Relaxed structures from a DFT study of these cases:
- atomic Cl on the Si-terminated C49-TiSi2(021) surface; axes a < c < b, 1.2 Cl atoms/nm²
- subsurface interstitial Cl under the Si-terminated C49-TiSi2(021) surface; axes a < c < b, 1.2 Cl atoms/nm²
- inward diffusion of Cl at the Si-terminated C49-TiSi2(021) surface; axes a < c < b, 1.2 Cl atoms/nm²
- outward diffusion of Cl at the Si-terminated C49-TiSi2(021) surface; axes a < c < b, 1.2 Cl atoms/nm²
- the transition state for diffusion of Cl into the Si-terminated C49-TiSi2(021) surface; axes a < c < b, 1.2 Cl atoms/nm²

They can include metastable forms, forms that only their symmetry keeps from distorting, and reference structures, such as a clean host or a free molecule. Many lattices were held, and may come from another functional. Learned potentials proposed many of the starting structures, and made any amorphous part.

A slab (1 Cl, 48 Si and 24 Ti atoms), relaxed in rev-vdW-DF2 with the first 24 atoms held:
73
Lattice="9.3262 0 0 -3.2944 8.7249 0 0 0 25.3" pbc="T T F"
Si 5.663 0.383 5.5
Si 7.674 3.291 5.5
Si 0.358 6.2 5.5
Si 3.088 2.163 5.871
Si 5.099 5.072 5.871
Si -2.217 7.98 5.871
Ti 8.273 0.728 6.526
Ti 0.958 3.636 6.526
Ti 2.968 6.545 6.526
Ti 5.544 2.615 6.798
Ti -1.771 5.523 6.798
Ti 0.239 8.431 6.798
Si 1.403 1.179 7.454
Si 3.414 4.087 7.454
Si 5.425 6.996 7.454
Si 6.144 0.051 7.824
Si 8.154 2.959 7.824
Si 0.839 5.868 7.824
Si 4.296 1.328 8.66
Si 6.307 4.237 8.66
Si -1.009 7.145 8.66
Si 9.037 0.2 9.031
Si 1.721 3.109 9.031
Si 3.732 6.017 9.031
Ti 6.922 1.663 9.713
Ti -0.407 4.568 9.714
Ti 1.62 7.489 9.715
Ti 2.18 0.652 10.024
Ti 4.184 3.556 10.016
Ti 6.184 6.455 10.024
Si 0.045 2.084 10.623
Si 2.062 5.018 10.623
Si 4.101 7.956 10.633
Si -0.594 6.865 10.946
Si 4.785 1.025 10.986
Si 6.76 3.886 10.98
Si 2.962 2.268 11.922
Si 4.955 5.144 11.95
Si -2.392 8.09 11.901
Si 0.309 3.962 12.207
Si 2.458 7.013 12.208
Si 7.686 1.182 12.289
Ti -1.844 5.498 12.77
Ti 0.27 8.503 12.835
Ti 5.557 2.614 12.888
Ti 0.828 1.571 13.18
Ti 2.799 4.483 13.185
Si 0.502 6.126 13.185
Ti 4.831 7.395 13.219
Si 6.019 0.151 13.852
Si 8.042 3.112 13.954
Si -1.717 7.626 14.223
Si 3.591 1.826 14.305
Si 5.624 4.737 14.331
Cl 1.186 5.246 14.973
Si 9.029 0.188 15.058
Si 1.709 2.921 15.126
Si 3.84 6.017 15.264
Si 6.324 2.095 15.521
Si 1.076 8 15.619
Ti 2.178 0.584 16.111
Ti 4.141 3.544 16.122
Ti 6.361 6.472 16.064
Ti 3.549 8.356 16.259
Ti -0.527 2.336 16.396
Si -1.057 4.825 16.418
Si 4.727 1.085 17.136
Ti 1.909 5.85 17.13
Si -0.486 7.01 17.218
Si 1.817 3.163 17.409
Si 6.434 3.728 17.359
Si 5.9 8.68 17.409
Si 4.381 6.107 17.595

A slab (1 Cl, 48 Si and 24 Ti atoms), relaxed in rev-vdW-DF2 with the first 24 atoms held:
73
Lattice="9.3262 0 0 -3.2944 8.7249 0 0 0 25.3" pbc="T T F"
Si 5.663 0.383 5.5
Si 7.674 3.291 5.5
Si 0.358 6.2 5.5
Si 3.088 2.163 5.871
Si 5.099 5.072 5.871
Si -2.217 7.98 5.871
Ti 8.273 0.728 6.526
Ti 0.958 3.636 6.526
Ti 2.968 6.545 6.526
Ti 5.544 2.615 6.798
Ti -1.771 5.523 6.798
Ti 0.239 8.431 6.798
Si 1.403 1.179 7.454
Si 3.414 4.087 7.454
Si 5.425 6.996 7.454
Si 6.144 0.051 7.824
Si 8.154 2.959 7.824
Si 0.839 5.868 7.824
Si 4.296 1.328 8.66
Si 6.307 4.237 8.66
Si -1.009 7.145 8.66
Si 9.037 0.2 9.031
Si 1.721 3.109 9.031
Si 3.732 6.017 9.031
Ti 6.915 1.668 9.697
Ti -0.4 4.571 9.705
Ti 1.608 7.487 9.7
Ti 2.173 0.639 10.005
Ti 4.186 3.56 10.002
Ti 6.196 6.462 10.003
Si 0.053 2.104 10.634
Si 2.062 5.032 10.634
Si 4.065 7.937 10.647
Si 4.784 1.004 10.987
Si 6.785 3.894 10.981
Si -0.523 6.81 10.979
Si 2.941 2.273 11.838
Si 4.98 5.16 11.896
Si -2.336 8.046 11.911
Si 7.683 1.181 12.242
Si 0.35 4.041 12.214
Si 2.337 6.954 12.25
Ti 5.538 2.605 12.848
Ti -1.777 5.512 12.798
Ti 0.239 8.463 12.815
Ti 0.821 1.57 13.136
Ti 2.825 4.5 13.14
Ti 4.824 7.41 13.128
Si 6.013 0.198 13.837
Si 0.607 5.916 13.829
Si 8.034 3.124 13.861
Si 3.436 1.941 14.169
Si 5.556 4.779 14.25
Si -1.757 7.593 14.269
Si 8.954 0.217 15.003
Si 1.573 3.221 14.993
Si 3.63 6.099 15.007
Si 0.967 7.889 15.234
Si 6.367 2.139 15.455
Ti 2.135 0.707 15.969
Ti 6.104 6.453 16.024
Ti 4.127 3.594 16.052
Ti -0.475 2.463 16.294
Ti 1.389 5.472 16.257
Ti 3.465 8.341 16.276
Cl -1.038 4.921 16.864
Si 4.656 1.222 16.973
Si 9.243 0.042 17.349
Si 1.891 3.012 17.311
Si 3.603 5.868 17.385
Si 0.582 7.795 17.542
Si 5.552 4.676 18.008
Si 5.245 6.939 18.735

A slab (1 Cl, 48 Si and 24 Ti atoms), relaxed in rev-vdW-DF2 with the first 24 atoms held:
73
Lattice="9.3262 0 0 -3.2944 8.7249 0 0 0 25.3" pbc="T T F"
Si 5.663 0.383 5.5
Si 7.674 3.291 5.5
Si 0.358 6.2 5.5
Si 3.088 2.163 5.871
Si 5.099 5.072 5.871
Si -2.217 7.98 5.871
Ti 8.273 0.728 6.526
Ti 0.958 3.636 6.526
Ti 2.968 6.545 6.526
Ti 5.544 2.615 6.798
Ti -1.771 5.523 6.798
Ti 0.239 8.431 6.798
Si 1.403 1.179 7.454
Si 3.414 4.087 7.454
Si 5.425 6.996 7.454
Si 6.144 0.051 7.824
Si 8.154 2.959 7.824
Si 0.839 5.868 7.824
Si 4.296 1.328 8.66
Si 6.307 4.237 8.66
Si -1.009 7.145 8.66
Si 9.037 0.2 9.031
Si 1.721 3.109 9.031
Si 3.732 6.017 9.031
Ti 6.921 1.665 9.713
Ti -0.407 4.569 9.717
Ti 1.617 7.488 9.714
Ti 2.18 0.653 10.022
Ti 4.187 3.556 10.016
Ti 6.184 6.454 10.025
Si 0.043 2.091 10.623
Si 2.061 5.016 10.624
Si 4.094 7.951 10.626
Si 4.782 1.025 10.981
Si 6.764 3.895 10.987
Si -0.598 6.859 10.956
Si 2.958 2.266 11.923
Si 4.95 5.151 11.939
Si -2.411 8.103 11.87
Si 0.32 3.969 12.211
Si 2.45 7.008 12.203
Si 7.674 1.162 12.263
Ti -1.842 5.489 12.825
Ti 0.264 8.509 12.827
Ti 5.548 2.616 12.879
Ti 0.818 1.574 13.176
Ti 2.812 4.478 13.18
Si 0.496 6.136 13.216
Ti 4.824 7.397 13.218
Si 6.004 0.157 13.835
Si 8.033 3.075 13.909
Si -1.764 7.7 14.177
Si 3.577 1.832 14.316
Si 5.556 4.741 14.325
Cl 1.314 5.288 14.967
Si 8.993 0.218 15.054
Si 1.688 2.903 15.141
Si 3.867 6.045 15.318
Si 6.279 2.112 15.506
Si 1.044 8.031 15.594
Si -1.151 4.801 15.898
Ti 6.374 6.51 16.016
Ti 2.148 0.561 16.125
Ti 4.115 3.552 16.151
Ti 3.52 8.387 16.24
Ti -0.565 2.368 16.38
Si 4.708 1.082 17.14
Ti 1.99 5.966 17.146
Si -0.498 6.88 17.1
Si 6.534 3.777 17.285
Si 1.743 3.267 17.407
Si 5.858 8.688 17.415
Si 4.467 6.249 17.659

A slab (1 Cl, 48 Si and 24 Ti atoms), relaxed in rev-vdW-DF2 with the first 24 atoms held:
73
Lattice="9.3262 0 0 -3.2944 8.7249 0 0 0 25.3" pbc="T T F"
Si 5.663 0.383 5.5
Si 7.674 3.291 5.5
Si 0.358 6.2 5.5
Si 3.088 2.163 5.871
Si 5.099 5.072 5.871
Si -2.217 7.98 5.871
Ti 8.273 0.728 6.526
Ti 0.958 3.636 6.526
Ti 2.968 6.545 6.526
Ti 5.544 2.615 6.798
Ti -1.771 5.523 6.798
Ti 0.239 8.431 6.798
Si 1.403 1.179 7.454
Si 3.414 4.087 7.454
Si 5.425 6.996 7.454
Si 6.144 0.051 7.824
Si 8.154 2.959 7.824
Si 0.839 5.868 7.824
Si 4.296 1.328 8.66
Si 6.307 4.237 8.66
Si -1.009 7.145 8.66
Si 9.037 0.2 9.031
Si 1.721 3.109 9.031
Si 3.732 6.017 9.031
Ti 6.915 1.669 9.695
Ti -0.397 4.573 9.703
Ti 1.608 7.483 9.695
Ti 2.173 0.64 10.002
Ti 4.19 3.558 10.002
Ti 6.2 6.459 9.999
Si 0.046 2.109 10.638
Si 2.064 5.029 10.638
Si 4.064 7.936 10.647
Si 4.782 0.992 10.987
Si 6.791 3.898 10.978
Si -0.521 6.812 10.978
Si 2.949 2.26 11.853
Si 4.994 5.16 11.905
Si -2.337 8.047 11.906
Si 0.353 4.055 12.227
Si 7.67 1.172 12.252
Si 2.34 6.953 12.251
Ti 5.532 2.605 12.832
Ti -1.77 5.522 12.805
Ti 0.244 8.447 12.833
Ti 0.82 1.569 13.133
Ti 2.843 4.496 13.133
Ti 4.822 7.413 13.122
Si 5.965 0.175 13.847
Si 8.01 3.126 13.849
Si 0.632 5.945 13.849
Si 3.474 1.897 14.185
Si 5.602 4.757 14.261
Si -1.745 7.621 14.261
Si 8.967 0.219 15.004
Si 1.605 3.189 14.965
Si 3.69 6.076 15.004
Si 6.326 2.145 15.45
Si 0.956 7.866 15.45
Ti 2.127 0.692 16.036
Ti 4.126 3.584 16.037
Ti 6.184 6.471 16.026
Ti -0.475 2.507 16.225
Ti 1.508 5.375 16.226
Ti 3.484 8.337 16.247
Cl -0.907 4.926 16.796
Si 4.705 1.046 16.979
Si 1.899 2.985 17.291
Si 9.106 0.18 17.394
Si 3.777 5.96 17.394
Si 5.629 4.514 17.916
Si -1.508 7.682 17.915
Si 5.884 6.679 18.79

A slab (1 Cl, 48 Si and 24 Ti atoms), relaxed in rev-vdW-DF2 with the first 24 atoms held:
73
Lattice="9.3262 0 0 -3.2944 8.7249 0 0 0 25.3" pbc="T T F"
Si 5.663 0.383 5.5
Si 7.674 3.291 5.5
Si 0.358 6.2 5.5
Si 3.088 2.163 5.871
Si 5.099 5.072 5.871
Si -2.217 7.98 5.871
Ti 8.273 0.728 6.526
Ti 0.958 3.636 6.526
Ti 2.968 6.545 6.526
Ti 5.544 2.615 6.798
Ti -1.771 5.523 6.798
Ti 0.239 8.431 6.798
Si 1.403 1.179 7.454
Si 3.414 4.087 7.454
Si 5.425 6.996 7.454
Si 6.144 0.051 7.824
Si 8.154 2.959 7.824
Si 0.839 5.868 7.824
Si 4.296 1.328 8.66
Si 6.307 4.237 8.66
Si -1.009 7.145 8.66
Si 9.037 0.2 9.031
Si 1.721 3.109 9.031
Si 3.732 6.017 9.031
Ti -0.405 4.588 9.749
Ti 1.599 7.493 9.699
Ti 2.289 0.653 9.814
Ti 6.921 1.691 9.757
Ti 6.154 6.402 9.918
Ti 4.16 3.537 10.018
Si 0.041 2.111 10.716
Si 2.034 5.033 10.679
Si 3.952 7.961 10.655
Si 4.768 1.025 11.023
Si -0.468 6.886 11.014
Si 6.74 3.936 11.052
Si 1.331 0.385 11.91
Si 4.8 5.088 11.923
Si 2.901 2.292 11.951
Cl 6.312 7.267 12.056
Si 0.307 4.128 12.312
Si 2.256 6.979 12.277
Si 7.627 1.166 12.361
Ti 5.466 2.645 12.931
Ti -1.738 5.579 12.97
Ti 0.218 8.495 12.964
Ti 2.739 4.52 13.268
Ti 4.478 7.4 13.374
Ti 0.703 1.891 13.549
Si 7.867 3.119 13.944
Si 5.879 0.235 13.952
Si 0.663 6.023 13.965
Si 5.409 4.845 14.301
Si 3.419 1.973 14.377
Si -1.617 7.704 14.579
Si 8.956 0.227 15.125
Si 3.539 6.056 15.204
Si 1.653 3.314 15.287
Si 6.229 2.139 15.622
Si -1.064 5.056 15.595
Si 0.904 7.989 15.669
Ti 6.076 6.526 16.145
Ti 4.114 3.649 16.191
Ti 2.062 0.816 16.278
Ti -0.58 2.553 16.383
Ti 3.432 8.365 16.379
Ti 1.391 5.525 16.48
Si 6.663 4.031 17.138
Si 4.648 1.115 17.197
Si -0.742 6.921 17.188
Si 9.05 0.179 17.472
Si 3.798 5.989 17.512
Si 1.777 3.129 17.588

A slab (1 Cl, 48 Si and 24 Ti atoms), relaxed in rev-vdW-DF2 with the first 24 atoms held:
73
Lattice="9.3262 0 0 -3.2944 8.7249 0 0 0 25.3" pbc="T T F"
Si 5.663 0.383 5.5
Si 7.674 3.291 5.5
Si 0.358 6.2 5.5
Si 3.088 2.163 5.871
Si 5.099 5.072 5.871
Si -2.217 7.98 5.871
Ti 8.273 0.728 6.526
Ti 0.958 3.636 6.526
Ti 2.968 6.545 6.526
Ti 5.544 2.615 6.798
Ti -1.771 5.523 6.798
Ti 0.239 8.431 6.798
Si 1.403 1.179 7.454
Si 3.414 4.087 7.454
Si 5.425 6.996 7.454
Si 6.144 0.051 7.824
Si 8.154 2.959 7.824
Si 0.839 5.868 7.824
Si 4.296 1.328 8.66
Si 6.307 4.237 8.66
Si -1.009 7.145 8.66
Si 9.037 0.2 9.031
Si 1.721 3.109 9.031
Si 3.732 6.017 9.031
Ti 6.911 1.671 9.696
Ti -0.402 4.587 9.713
Ti 1.598 7.48 9.713
Ti 2.177 0.647 10
Ti 4.198 3.549 10.013
Ti 6.191 6.46 9.997
Si 0.047 2.121 10.617
Si 2.064 5.019 10.64
Si 4.064 7.936 10.624
Si 4.779 0.991 10.993
Si 6.793 3.912 10.995
Si -0.571 6.837 11.003
Si -2.417 8.115 11.819
Si 2.968 2.248 11.88
Si 4.976 5.158 11.884
Si 7.673 1.169 12.205
Si 0.352 4.039 12.222
Si 2.378 6.955 12.227
Ti 5.559 2.614 12.867
Ti -1.733 5.537 12.893
Ti 0.244 8.382 12.88
Ti 0.804 1.623 13.105
Ti 4.808 7.4 13.108
Ti 2.864 4.469 13.166
Si 6.039 0.173 13.79
Si 8.019 3.078 13.846
Si 0.76 5.883 13.827
Si 3.506 1.852 14.225
Si 5.527 4.804 14.246
Cl -1.609 7.554 14.513
Si 8.843 0.353 14.898
Si 1.674 3.124 15.023
Si 3.685 6.066 15.049
Si 1.153 7.852 15.397
Si 6.338 2.085 15.523
Si -0.931 4.932 15.655
Ti 2.275 0.594 16.104
Ti 4.188 3.554 16.078
Ti 6.21 6.419 16.113
Ti 1.567 5.382 16.245
Ti 3.56 8.316 16.216
Ti -0.473 2.476 16.298
Si 4.732 0.93 17.027
Si 6.739 3.903 17.1
Si 9.212 0.085 17.25
Si -0.291 6.944 17.17
Si 1.9 2.97 17.351
Si 3.892 5.924 17.457
Si 2.028 7.32 18.271
